First-principles data

With TPSS, we obtain for K2AgIrH6 (space group P-3m1) a volume of 16 Å³/atom.
Calculations on TiGeO4 (space group Pmma, orthorhombic) (periodic 2/2 multilayer) with PET-MAD-S 1.6 (machine-learned potential) yield a volume of 11 Å³/atom.